Simulation summary

1. zinc orthostannate (101) [Imma] [spinel (111)]/Hf₂N₂S(0001) [P3̄m1] junction: r2SCAN+rVV10 work of separation 1.45 J/m², interface dipole -0.58 eV
2. orthorhombic Ba₄AuSi₂₂ [Ama2, No. 40]: DFT (r2SCAN) field gradient Vzz (Au) -2.73 ×10²¹ V/m², field gradient's asymmetry (Au) 0.12, quadrupole coupling size (Au) 36.1 MHz, highest NQR line (Au) 18.1 MHz
3. tetragonal Zr₃Cu₂Al [P4/mmm, No. 123]: DFT (r2SCAN) bulk over shear modulus 2.86
4. Cs2Hg2F7 [P-1]: r2SCAN shifted to the HSE06 gap refractive index at 589 nm 1.38
5. Ti3Au2Ga3 [Immm], 197Au Mössbauer spectrum: DFT (r2SCAN) quadrupole splitting (Au) 0.97 mm/s, field gradient Vzz (Au) 8.73 ×10²¹ V/m², field gradient's asymmetry (Au) 0.56
6. trigonal RbAcAu₂Sb₂ [P3̄m1, No. 164]: r2SCAN+rVV10 field gradient Vzz (Au) 40.0 ×10²¹ V/m², field gradient's asymmetry (Au) 0.00, quadrupole coupling size (Au) 530 MHz, highest NQR line (Au) 265 MHz
7. rhombohedral CrAl₅ [R3̄c, No. 167]: r2SCAN + SOC orbital moments (spins along c, Cr) -0.002 μB, orbital moments (spins along a, Cr) -0.006 μB
8. glassy Ga₉Se₈₁Te₁₀: r2SCAN with HSE06's shift calculated Tauc gap 1.204 eV, refractive index at 1550 nm 2.860
9. tetragonal MnCo₂AuN [P4/mmm, No. 123], 197Au Mössbauer resonance: DFT (r2SCAN) quadrupole splitting (Au) 0.20 mm/s, field gradient Vzz (Au) 1.90 ×10²¹ V/m², field gradient's asymmetry (Au) 0.00
10. SrIr4SnP2 [P4/mmm], 193Ir Mössbauer spectrum: DFT (r2SCAN) quadrupole splitting (Ir) 3.51 mm/s, field gradient Vzz (Ir) 21.7 ×10²¹ V/m², field gradient's asymmetry (Ir) 0.55
11. YRh5 on InP(001): DFT (r2SCAN) interface energy -1.39 J/m²
12. rhombohedral AuBi₂Se [R3̄m, No. 166], 197Au Mössbauer resonance: r2SCAN+rVV10 quadrupole splitting (Au) -1.17 mm/s, field gradient Vzz (Au) -11.0 ×10²¹ V/m², field gradient's asymmetry (Au) 0.00
13. triclinic Zn₂OsCl₈ [P1̄, No. 2]: r2SCAN+rVV10 shifted to the HSE06 gap refractive index at 589 nm (at 4° from a) 0.77, refractive index at 589 nm (at 11° from b) 2.08, refractive index at 589 nm (at 37° from c) 2.21
14. La12Co5Pt [C2/m]: r2SCAN+rVV10 field gradient Vzz (Pt) -11.1 ×10²¹ V/m², field gradient's asymmetry (Pt) 0.06
15. MnNi5Sb [P4/mmm]: r2SCAN + SOC magnetic anisotropy constant -0.013 MJ/m³, magnetic anisotropy energy -0.0036 meV per magnetic atom
16. triclinic Li₂NbO₃ [P1̄, No. 2]: DFT (r2SCAN) bulk over shear modulus 1.47, longitudinal sound speed 7.34 km/s, transverse sound speed 4.38 km/s, mean sound speed 4.85 km/s, Debye temperature 685 K, minimum lattice thermal conductivity 2.0 W/(m K)
17. orthorhombic La₃BO₃N₂ [Pnma, No. 62], oxygen-site carbon (C_O), site 4c at 0.4 0.25 0.42: r2SCAN with HSE06 band edges transition level below conduction band (-1/-2) 0.19 eV
18. hexagonal DyPt₂In [P6₃/mmc, No. 194]: DFT (r2SCAN) field gradient Vzz (Pt) -15.2 ×10²¹ V/m², field gradient's asymmetry (Pt) 0.00
19. hexagonal CsHg(NO₃)Cl₂ [P6₃/mmc, No. 194]: DFT (r2SCAN) field gradient Vzz (Hg) -55.5 ×10²¹ V/m², field gradient's asymmetry (Hg) 0.00
20. Sc2HfIr [Cmcm]: DFT (r2SCAN) field gradient Vzz (Ir) 33.4 ×10²¹ V/m², field gradient's asymmetry (Ir) 0.19, quadrupole coupling size (Ir) 660 MHz, highest NQR line (Ir) 332 MHz
21. ferroelectric orthorhombic HfO₂, hafnium-site potassium (K_Hf), in the growth that favours it most: r2SCAN with HSE06 band edges formation energy with Fermi level at valence band top (charge -1) 7.18 eV, formation energy with Fermi level at valence band top (charge -2) 8.41 eV, formation energy with Fermi level at valence band top (charge -3) 10.17 eV
22. cubic VFeRuAl [F4̄3m, No. 216], holes: HSE06 + SOC Seebeck coefficient at 900 K (doping 1e+18 per cm³) 49 μV/K, Seebeck coefficient at 900 K (doping 1e+19 per cm³) 465 μV/K, Seebeck coefficient at 900 K (doping 1e+20 per cm³) 315 μV/K, Seebeck coefficient at 900 K (doping 1e+21 per cm³) 156 μV/K
23. orthorhombic AuInS₂ [Pnma, No. 62], 197Au Mössbauer resonance: r2SCAN+rVV10 quadrupole splitting (Au) -5.26 mm/s, field gradient Vzz (Au) -49.4 ×10²¹ V/m², field gradient's asymmetry (Au) 0.14
24. KMnAs [P4/nmm]: DFT (r2SCAN) Neel temperature 320 K, fastest magnon speed 33 km/s